Fe on Cu's site in CuGaOS in P21/c (in the growth that favours it most) was studied in r²SCAN with HSE06 band edges, where its formation energy ΔEf with the Fermi level at the center of the bandgap equals 1.02 eV.